Calculated properties

r2SCAN+rVV10 predicts that BeF2 (space group Cmc21) (temperature: 300) has a vdW-corrected r2SCAN phonon thermal conductivity κph in the direction of best heat conduction at 300 K of 27.4 W/m·K, an average lattice thermal conductivity κL at 300 K without isotope scattering (Boltzmann transport equation, r2SCAN) of 13.20 W/m·K, a proportion of heat-carrying phonon scattering due to four-phonon interactions in an r2SCAN BTE calculation at 300 K of 15.0 %, a thermal-conductivity-weighted median phonon mean free path at 300 K from r2SCAN BTE calculations of 10.1 nm, an a-axis lattice thermal conductivity at 300 K (r2SCAN, phonon BTE) of 27.41 W/m·K and a κL along b at 300 K (r2SCAN, phonon BTE) of 1.68 W/m·K.
DFT-r2SCAN predicts that Ba3ScBiSb2 (space group C2/m) has a formation energy per atom of -1.18 eV per atom.
DFT-PBEsol gives the (061) surface of Fe2Al2SiB6 (space group Cmmm) a work function Φ of 4.70 eV.
DFT-HSE06 predicts that LiCo4GaO8 (space group F-43m) (temperature: 300) has a lattice thermal conductivity along the c axis at 300 K (BTE, HSE06) of 80.95 W/m·K.
DFT-r2SCAN predicts that Y7Cu2P3S5 (space group P3m1) has a formation energy per atom of -1.86 eV per atom.
an optimally tuned hybrid (PBE-based) predicts that CdGaAlSiAs4 (space group I-4) has an optimally tuned αSR of 26.9 % and a mean-square spread of the Wannier orbital chosen for optimal tuning of 3.16 Å².
DFT-r2SCAN predicts that Al3VO7 (space group R3m) has a volumetric mass density of 3.37 g/cm³, an energy above the convex hull of competing phases of 58 meV/atom and a crystal binding energy relative to isolated atoms of 6.22 eV per atom.
DFT-r2SCAN predicts that MgHgSi2As4 (space group I-4) has a lattice contribution to the thermal conductivity at 300 K, maximized over direction (Boltzmann equation, r2SCAN functional) of 3.68 W/m·K.
DFT-r2SCAN gives HfTiBe2Si2 (space group P-3m1) an electrical resistivity of a square nanowire 8 nm wide at 300 K (r2SCAN) of 46.0 micro-ohm cm.
DFT-r2SCAN predicts that Y5RhAu9 (space group I4) has a bulk resistivity at room temperature of 16.9 micro-ohm cm.
DFT-PBEsol gives MoB-type WB a net magnetic moment μ of 0.00 μ_B/atom.
DFT-PBEsol gives Ni7Zn (space group Fm-3m) a mean current spin polarization ⟨P⟩ (e-ph scattering only) of 64 %, a maximum spin polarization of the phonon-limited current over all directions of 64 %, an unsigned mean current spin polarisation with phonon scattering alone of 64 % and a phonon-limited electrical resistivity at 300 K in the lowest-resistivity direction of 3.27 micro-ohm cm.